When the reaction O-H* + Si2Cl6 → O-Si(SiCl3)Cl2* + HCl (first ligand exchange; SiCl3 = trichlorosilyl) on GaN(0001) with OH on 75% and H$_{2}$O on 25% of the top-layer Ga atoms (surface supercell of 1.05 nm²) is calculated with RPBE//r2SCAN+rVV10 (remark: not checked against measurements; a more strongly bound state lies off this path; other bonds change too; the polar slab has an unscreened field), the energy of adsorption before reaction, with negative values for bound states is 1.32 eV.

We ran rev-vdW-DF2 on interstitial hydrogen just below the silicon-terminated (021) surface of ZrSi$_{2}$ (a, b, c with c < a < b, 1.6 atoms of H per nm², most favourable site 2.58–5.16 Å beneath the surface) and found that its vibrational wavenumber of H in the frozen host (lowest of its three modes) is 635 cm⁻¹, its intermediate frequency among the three frozen-host vibrational modes of the hydrogen atom is 1152 cm⁻¹ and its largest of the three hydrogen vibration frequencies in the rigid-lattice approximation is 1229 cm⁻¹.

When a substrate-free layer, 1.88 nm thick, parallel to the (001) plane of IrSi (Pnma) (24-atomic-layer slab, both surfaces Si-terminated, unrelaxed spacing of 0.89 Å to the subsurface Ir layer, T = 300 K, transport along [100]) is calculated with PBEsol + non-self-consistent spin-orbit coupling on rescaled r2SCAN geometries (remark: not checked against measurements), the G$_{ball}$/W (ΔE$_{F}$ = -0.2 eV) is 4.05 G₀/nm, the G$_{ball}$/W (ΔE$_{F}$ = -0.1 eV) is 4.55 G₀/nm, the G$_{ball}$/W (ΔE$_{F}$ = +0.1 eV) is 3.40 G₀/nm and the G$_{ball}$/W (ΔE$_{F}$ = +0.2 eV) is 3.44 G₀/nm.

We ran optB88-vdW//rev-vdW-DF2 on CH3CH2O adsorbed on Ru(0001) precovered with 1.3 dmpd per nm² (1.59 nm² cell, dmpd: 2,4-dimethylpentadienyl) (remark: the same calculation in rev-vdW-DF2 missed its lab check on clean surfaces) and found that its ΔE$_{f}$ (vs. CH$_{4}$(g), H$_{2}$O(g), H$_{2}$(g)) is 0.77 eV.

When aqueous Hf–N bond cleavage by H2O in Hf(OH)$_{3}$-NHHf(OH)$_{3}$ (oxidized Hf nitride surface cluster) (+3 explicit H2O, pure H2O, hydrolysis) is calculated with PBE0-D3(BJ)/SMD//B3LYP-D4 (remark: this method missed its lab check; includes the metal's uptake of water; the metal may hold too few waters; forms with a further bridge, which can be much lower, were left out), the Gibbs free energy of the reactant complex relative to the separated reactants at 25 °C is -149.0 kJ mol⁻¹, the Gibbs energy of the activated complex for hafnium–nitrogen bond rupture minus that of the isolated reactants at 25 °C is -87.3 kJ mol⁻¹ and the product-complex free energy at 25 °C, referenced to the free reactants is -183.1 kJ mol⁻¹.

We ran TASK on r2SCAN geometries on InGaZnO4 (R3m) with Ce on 6.25% of the Ga sites (7.7×10²⁰ cm⁻³) (crystal with Ga and Zn in separate layers, periodic array of neutral dopants, at the undoped r2SCAN lattice, no spin-orbit coupling) (remark: not checked against measurements; its carriers are neither clearly free nor bound) and found that its mean energy of the minority-spin Ce f level in the conduction band (above the valence band edge) is 4.50 eV, its bottom of the minority-spin Ce f level in the conduction band (above the valence band edge) is 4.21 eV, its top of the minority-spin Ce f level in the conduction band (above the valence band edge) is 5.26 eV, its filling of the minority-spin Ce f level in the conduction band is 0.0 % and its share on Ce of the minority-spin Ce f level in the conduction band is 84 %.

When the ligand transfer F* + NbCl5 → Cl* + NbFCl4, which hands Cl to a top Ga atom (originally bonded to 5 F) on GaF$_{3}$(01$\bar{1}$2) surface at its five-coordinated site (cell area 2.01 nm²) is calculated with RPBE//r2SCAN+rVV10 (remark: not checked against measurements), the ΔE of the deepest bound state found vs. the separated reactants is -0.63 eV.

When the gas-phase reaction Ru(cymene) + C6H5OH → RuH(OC6H5)(cymene) (second reactant: a molecular model of a phenolic hydroxyl; surface modeled: an oxidised carbon mask, or a resist; cymene: p-cymene) is calculated with r2SCAN-D4//ωB97X-D3(BJ) (ωB97X-V for some structures) (remark: not checked against measurements; another of the model's groups binds in the highest saddle, which may lie too low), the TS enthalpy relative to isolated reactants (triplet surface, T = 298 K) is -44.2 kJ mol⁻¹.

We ran RPBE at r2SCAN's lattice on the carbon-scandium pair ($\mathrm{C_{O}}$–$\mathrm{Sc_{Hf}}$) in polar orthorhombic HfO$_{2}$ (Pca2$_{1}$) (defect charge +3, O site with CN = 3, C1 point symmetry) and found that its average C–O bond length over 2 bonds to the defect C is 1.328 Å.

When a shorted MIM capacitor with a wurtzite AlN(0001) dielectric and Pt(111) electrodes (8 cation planes thick, fcc Pt strained to fit the film, abrupt single-domain model, with 2/3 N added for each outermost cation at its top interface, at the top electrode) is calculated with LDA on r2SCAN+rVV10 geometries (remark: the same calculation in r2SCAN+rVV10 missed its lab check; an electrode reconstructed; includes any change in the interface's bonding), the Δφ$_{Bn}$ on switching P from pointing toward the electrode to pointing away from it is 0.48 eV.

When the second transition state in the aqueous cleavage of the Si-H bond of Si(GeH3)3-H (a cluster model of SiGe) by water (helped by NH3) (3 further explicit waters, etchant at 1 mol/L, associative path; at this point: Si-H breaks and H transfer) is calculated with ωB97M-V/SMD//B3LYP-D4, the Wiberg bond order between the central Si and the leaving H is 0.26, the intrinsic atomic orbital (IAO) charge on the Si center is 0.53 e and the partial charge on the leaving hydrogen from intrinsic atomic orbital analysis is -0.28 e.

When ZnO (P63mc) (wurtzite structure, in uniaxial strain normal to (11-20), lateral lattice held) is calculated with DFT-r2SCAN (remark: on a k-mesh that may miss the band edges), the calculated bandgap under a tensile strain of 15% is 0.90 eV and the calculated bandgap under a tensile strain of 18% is 0.85 eV.

When an ordered monolayer of the sulfonic acid C18H38O3S (R-SO3H → RSO3* + ½ H2, R = octadecyl) on unmodified tantalum (110) (surface density 3.72 molecules per nm², 2 in each cell) is calculated with BEEF-vdW on rev-vdW-DF2 geometries (remark: this kind of calculation missed its lab check; such changes were mostly too negative), the work function shift relative to the uncoated surface is -2.65 eV.

We ran HISS on an O vacancy with added Cl near the interface of amorphous HfO2 on amorphous SiO2 (5.5 Å into the amorphous HfO2 from interface 1) (remark: one site in one model; shallow levels aren't counted; includes a wider rearrangement of the stack; its depth differs with its charge) and found that its stable charge state at the VBM of amorphous HfO$_{2}$ is 3 e and its thermodynamically stable charge state for E$_{F}$ at the a-HfO$_{2}$ CBM is -1 e.

When a Ga atom (bonded to 4 O; 3.30 Å from the defect) at an O vacancy holding one H (charge +1; as H on metal; the missing O was bonded to 2 Ga and 1 Zn; nearest metals Ga at 1.7 Å, Zn at 2.0 Å, Ga at 2.5 Å, Ga at 2.8 Å and Ga at 3.2 Å) in Ga-Zn-O in the amorphous phase (Ga:Zn at. ratio 5:1) is calculated with DFT-r2SCAN (remark: such values missed their lab check; a learned potential made the glass), the C_Q(⁷¹Ga) is -7.0 MHz and the η (EFG) is 0.66.

When the magnesium-zirconium pair ($\mathrm{Mg_{In}}$–$\mathrm{Zr_{In}}$) in c-In$_{2}$O$_{3}$ (lowest-energy configuration for each charge state) is calculated with DFT-HSE06 (remark: not checked against measurements), the relaxation volume in charge state 0 is -5.4 Å3, the lowest (most negative or least positive) strain derivative of the formation energy among defect orientations, (001) biaxial tension, q = 0 is 52 meV/%, the upper bound over defect orientations of the formation energy change per unit tensile biaxial strain in the (001) plane, defect charge 0 is 64 meV/%, the strain sensitivity of the defect formation energy under [110] uniaxial tensile stress, signed minimum over orientations (q = 0) is 13 meV/% and the strain sensitivity of the defect formation energy under [110] uniaxial tensile stress, signed maximum over orientations (q = 0) is 25 meV/%.

We ran HSE06 on r2SCAN geometries on Zr-doped GaN (P63mc, 2.78% of Ga sites substituted, 1.2×10²¹ cm⁻³) (neutral dopants in a periodic supercell, undoped r2SCAN lattice parameters, without SOC) (remark: not checked against measurements) and found that its Fermi energy referenced to the CBM (RBA, dopant-free host, same electron density) is 1.329 eV and its g(E$_{F}$) of the undoped host in the rigid-band model at equal electron concentration is 2e+21 per eV per cm³.

We ran r2SCAN-D4//ωB97X-D3(BJ) on the gas-phase ion-pair formation e⁻ + Mn(OH)(hfac) → Mn(OH)⁺ + hfac⁻ + e⁻ (hfac: hexafluoroacetylacetonato) (remark: not checked against measurements) and found that its thermodynamic threshold energy at 0 K is 8.12 eV.

We ran DFT-r2SCAN on B on C's site next to B on Si's site in 4H-SiC (P63mc) (4H polytype, charge -1, Cs symmetry) and found that its mean separation of 3 neighboring carbon atoms from the defect's boron atom closest to carbon is 1.702 Å, its mean separation of 3 neighboring silicon atoms from the defect's boron atom closest to silicon is 1.930 Å and its total magnetic moment (spin contribution) is 1 μB.

When the aluminum-gallium pair ($\mathrm{Al_{Zr}}$–$\mathrm{Ga_{Hf}}$) in HfZrO$_{4}$ (Pc) (polar orthorhombic phase, Hf and Zr in alternate (001) planes, charge -1, spin 1/2, about C1 symmetry, nucleus: Hf with 7 O at 2.02 to 2.27 Å, 3.23 Å from the atom with the most spin) is calculated with DFT-HSE06 (remark: this charge is never the stable one), the Voronoi atomic spin population ρ is -0.002 electrons and the atomic d spin population ρ$_{d}$ (PAW sphere) is -0.002 electrons.

When the elementary step CH$_{2}$C(O)CHCO* + O* → CHC(O)CHCO* + OH* on Rh(100) is calculated with r2SCAN+rVV10//rev-vdW-DF2 (remark: the same calculation in rev-vdW-DF2 missed its lab check), the activation energy relative to the separately adsorbed reactants is 1.40 eV.

When Si3Ge (P-4m2) with V on 6.25% of the Ge sites (7.5×10²⁰ cm⁻³) (ordered alloy, periodic array of neutral dopants, at the undoped r2SCAN lattice, no spin-orbit coupling) is calculated with HSE06 on r2SCAN geometries (remark: not checked against measurements), the net magnetisation per impurity atom is 1 μB, the site-projected magnetic moment of V is 1.49 μB and the magnetic moment on the atoms neighboring V is -0.20 μB.

We ran DFT-r2SCAN on migration of the silver interstitial in Ta$_{2}$AlC (P6$_{3}$/mmc) and found that its magnetic moment of Ag in the lowest-energy state is 0 μB, its defect-induced volume change upon relaxation, lowest-energy state is 14.9 Å3, its shortest Ag–Al interatomic distance in the most stable configuration is 2.30 Å and its shortest Ag–Ta interatomic distance in the most stable configuration is 2.85 Å.

We ran r2SCAN+rVV10//rev-vdW-DF2 on Ni(tmeda) adsorbed on Al-terminated Ni2Al3(10-11) (tmeda: tetramethylethylenediamine) (remark: the same calculation in rev-vdW-DF2 missed its lab check) and found that its formation energy referenced to solid Ni and gas-phase CH$_{4}$, NH$_{3}$ and H$_{2}$ is 4.54 eV.

We ran DD-PBE0 on HSE06 geometries on an yttrium-on-tin substitution in tetragonal rutile SnO$_{2}$ (charge +1, spin 1, about C2v symmetry, nucleus: Sn with 6 O at 2.06 to 2.07 Å, 3.7 Å from the atom with the most spin, mean of 2 alike) and found that its Voronoi atomic spin population ρ is 0.000 electrons.

We ran r2SCAN with a full core hole on an O atom (neighbours In at 2.08 Å (which has 3 O), In at 2.12 Å (5 O), In at 2.26 Å (5 O), In at 2.52 Å (6 O); 2.87 Å from the defect) at an O vacancy (charge 0; the missing O was bonded to 4 In; nearest metals In at 1.4 Å, In at 2.1 Å, In at 2.2 Å, In at 2.5 Å and In at 3.8 Å) in amorphous indium gallium zinc oxide with an atomic ratio of In:Ga:Zn = 10:1:1 (broadened by 1 eV, energy scale aligned to the experimental peak of ZnO) (remark: such values missed their lab check; a learned potential made the glass; it may ionize in a larger cell) and found that its O K-edge absorption onset at a cross section of 0.25 Mb is 531.23 eV, its center of gravity of the O K-edge absorption from 528 to 548 eV is 537.98 eV, its O K-edge NEXAFS peak position (1st of 4) is 532.9 eV, its energy position of oxygen K-edge XANES peak 2 of 4 is 535.8 eV, its O K-edge XANES peak position (peak 3 of 4) is 538.8 eV and its O K-edge NEXAFS peak position (4th of 4) is 543.6 eV.

We ran PBEsol on HSE06 geometries on an O vacancy with added NH (charge +5; spin moment 1 μB; 1.3 Å into the amorphous In2O3 from the interface; nearest its centre are O at 0.9 Å, H at 1.4 Å and N at 1.4 Å) in a stack of amorphous In$_{2}$O$_{3}$ with an amorphous HfO$_{2}$ overlayer (remark: atoms' shifts narrowly missed their lab check; one small model of the interface; includes a wider rearrangement of the stack; atoms move off their sites; the passivant doesn't stay bonded at the defect) and found that its initial-state contribution to the defect-induced O 1s binding-energy shift of an atom 0.9 Å from the defect's center is 3.35 eV, its initial-state contribution to the defect-induced O 1s binding-energy shift of an atom 1.7 Å from the defect's center is 3.41 eV, its initial-state contribution to the defect-induced O 1s binding-energy shift of an atom 2.3 Å from the defect's center is 1.44 eV, its initial-state contribution to the defect-induced O 1s binding-energy shift of an atom 2.6 Å from the defect's center is 0.70 eV, its initial-state contribution to the defect-induced In 3d binding-energy shift of an atom 2.8 Å from the defect's center is 1.06 eV and its initial-state contribution to the defect-induced In 3d binding-energy shift of an atom 2.9 Å from the defect's center is 1.01 eV.

We ran rev-vdW-DF2 on the band of the bend of OH bonded to Si (the 2nd highest in wavenumber of 3 such; one mode per cell) at the reacting site after the step O-H* + RuCpEt(CO)2 → O-Ru(C5H5)(CO)2* + C2H6 on alpha-cristobalite SiO$_{2}$ (101) surface carrying 4.9 × 10¹⁴ single silanols/cm² (simulation cell of 1.6 nm²) (remark: such values missed their lab check in r2SCAN+rVV10; the product may have lower forms) and found that its ν̃_harm is 1010 cm⁻¹.

We ran r2SCAN + T-matrix and Boltzmann transport on interstitial B in ZnInGaO4 (R3m) (ordered model, charge +3, no free-carrier scattering, 1e20 defects/cm³, averaged over directions) (remark: this method missed its lab check on dopants that give free carriers; the defect's scattering is probably a little low; the real, disordered material conducts heat much less well) and found that its lattice thermal conductivity κ$_{L}$ at room temperature with the defect modeled as a massless force-constant perturbation is 14.3 W/(m K).

We ran DD-RSH-CAM on a titanium-on-hafnium substitution in 1T-HfS$_{2}$ (remark: this method missed its lab check) and found that its highest stable defect charge state is 0.00 e and its minimum stable charge state is -1 e.

When an O atom (bonded to 3 Ga and 1 Zn; 2.95 Å from the defect) at an O vacancy (charge 0; the missing O was bonded to 2 Ga; nearest metals Ga at 1.7 Å, Ga at 1.7 Å, Zn at 2.7 Å, Ga at 2.9 Å and Zn at 3.1 Å) in amorphous In-Ga-Zn oxide (In:Ga:Zn = 1:4:1) is calculated with DFT-r2SCAN (remark: such values missed their lab check; a learned potential made the glass; the sign means little, as η is near 1), the ¹⁷O quadrupole coupling constant (C_Q) is 1.74 MHz and the η (EFG) is 0.91.

When a PKA on the Sb sublattice of AlSb (F$\bar{4}$3m) (PKA bonded to 4 Al, 144-atom supercell, T = 0 K, recoil about 3° off [100] and 52° from the direction to a bonded neighbor, impact parameter 2.0 Å with the Al atom 4.7 Å ahead) is calculated with r2SCAN molecular dynamics (remark: not checked against measurements), the stored energy of the relaxed damage for a recoil energy of 13.1 eV is 7.42 eV and the stored energy of the relaxed damage for a recoil energy of 14.3 eV is 7.16 eV.